Task: estimate the PBEsol result for Nb₂Mo₂CN₃ [P3m1, no. 156].
Answer: DOS near E_F (about ±0.2 eV) 0.402 states/eV per atom

Task: estimate the r2SCAN result for Ti3Ni4 [I4/mmm].
Answer: DOS near E_F (about ±0.2 eV) 0.996 states/eV per atom

Task: estimate the r2SCAN result for InSnP [I4mm, no. 107].
Answer: DOS near E_F (about ±0.2 eV) 0.448 states/eV per atom and mean magnitude of the group velocity on the Fermi surface 9.312 10⁵ m/s

Task: estimate the r2SCAN result for C40 WAl₂.
Answer: DOS near E_F (about ±0.2 eV) 0.698 states/eV per atom

Q: What does r2SCAN give for Ca₂Cr₂O₅ [P4/mmm, no. 123] (on the lattice of Ca2Ti2O5)?
A: The DOS near E_F (about ±0.2 eV) is 0.276 states/eV per atom and the spin polarization near E_F is 99.98 %.

Q: What does PBEsol give for Nb₆CuAsP [P6̄, no. 174] (+2.4% biaxial strain in the (0001) plane, other dimensions held)?
A: The DOS near E_F (about ±0.2 eV) is 0.923 states/eV per atom, the E(ε) − E(0) is 22.21 meV per atom and the average in-plane stress (σ_xx + σ_yy)/2 (tensile > 0) is 8.665 GPa.

Task: estimate the PBEsol result for VNi₅ [Cmmm, no. 65] (+3% uniaxial strain along [001]).
Answer: DOS near E_F (about ±0.2 eV) 1.057 states/eV per atom, E(ε) − E(0) 5.496 meV per atom and uniaxial stress (+ tensile, − compressive) 5.660 GPa

Task: estimate the LDA result for GaIn₃N₂Sb₂ [Pm, no. 6].
Answer: DOS near E_F (about ±0.2 eV) 0.295 states/eV per atom

Q: What does r2SCAN give for CoPtNiSi6 [P3m1]?
A: The DOS near E_F (about ±0.2 eV) is 0.155 states/eV per atom.

Task: estimate the rev-vdW-DF2 result for Zr₃W [Immm, no. 71].
Answer: DOS near E_F (about ±0.2 eV) 1.099 states/eV per atom and mean magnitude of the group velocity on the Fermi surface 3.625 10⁵ m/s

Task: estimate the rVV10 result for Os3Si [Fm-3m].
Answer: DOS near E_F (about ±0.2 eV) 1.498 states/eV per atom and mean magnitude of the group velocity on the Fermi surface 2.624 10⁵ m/s

Task: estimate the r2SCAN+rVV10 result for Sr₂HfNbSe₆ [P4/mmm, no. 123].
Answer: DOS near E_F (about ±0.2 eV) 0.271 states/eV per atom

Task: estimate the r2SCAN result for La2Rh4NiAs3 [P-4m2].
Answer: DOS near E_F (about ±0.2 eV) 0.639 states/eV per atom

Q: What does optB86b-vdW give for Rh₄Zn₃Bi [I4/mmm, no. 139]?
A: The DOS near E_F (about ±0.2 eV) is 0.257 states/eV per atom.

Task: estimate the LDA result for BaCuSO [Pmmm, no. 47] (-0.75% uniaxial strain along [001]).
Answer: DOS near E_F (about ±0.2 eV) 0.409 states/eV per atom and mean magnitude of the group velocity on the Fermi surface 4.378 10⁵ m/s

Q: What does optPBE-vdW give for HfTe [P4/nmm, no. 129]?
A: The DOS near E_F (about ±0.2 eV) is 0.686 states/eV per atom and the mean magnitude of the group velocity on the Fermi surface is 2.968 10⁵ m/s.

Task: estimate the r2SCAN+D3(BJ) result for ZnTeSe2 [C2/m].
Answer: DOS near E_F (about ±0.2 eV) 0.100 states/eV per atom

Q: What does LDA give for Ge₃S₄Te₂ [P3̄m1, no. 164]?
A: The DOS near E_F (about ±0.2 eV) is 0.519 states/eV per atom.

Q: What does PBEsol give for Ti₅Mo₃ [P4/mmm, no. 123] (-2.25% uniaxial strain along [001], other dimensions held)?
A: The DOS near E_F (about ±0.2 eV) is 1.548 states/eV per atom, the E(ε) − E(0) is 4.962 meV per atom and the uniaxial stress (+ tensile, − compressive) is -4.673 GPa.

Task: estimate the r2SCAN result for Ti₃TaAl₂C₂ [P3m1, no. 156] (+1.5% biaxial strain in the (10-10) plane).
Answer: DOS near E_F (about ±0.2 eV) 0.346 states/eV per atom, E(ε) − E(0) 6.827 meV per atom and average in-plane stress (σ_xx + σ_yy)/2 (tensile > 0) 5.204 GPa

Task: estimate the OFR2 result for CeGa [Pm3̄m, no. 221].
Answer: DOS near E_F (about ±0.2 eV) 1.203 states/eV per atom, mean magnitude of the group velocity on the Fermi surface 1.402 10⁵ m/s, spin polarization near E_F 72.64 % and highest spin magnetic moment among all atomic sites 0.729 μB

Task: estimate the LDA result for Au₅Zn₃ [P4/mmm, no. 123].
Answer: DOS near E_F (about ±0.2 eV) 0.234 states/eV per atom

Task: estimate the PBEsol result for Fe₃Pd₃Pt₂ [Pmmm, no. 47] (on the lattice of Fe3Pd3Ni2).
Answer: DOS near E_F (about ±0.2 eV) 0.782 states/eV per atom, spin polarization near E_F -36.96 %, highest spin magnetic moment among all atomic sites 3.023 μB, magneto-crystalline anisotropy energy per atom (positive values indicate an easy axis) 0.524 meV per atom, uniaxial magnetocrystalline anisotropy constant K_u (positive for easy axis) 6.719 MJ/m³ and orbital moment of the most magnetic element 0.069 μB

Task: estimate the r2SCAN result for Au₂SnSb₂ [R3̄m, no. 166] (+3% biaxial strain in the (0001) plane, other dimensions held).
Answer: DOS near E_F (about ±0.2 eV) 0.449 states/eV per atom, E(ε) − E(0) 21.48 meV per atom and average in-plane stress (σ_xx + σ_yy)/2 (tensile > 0) 4.391 GPa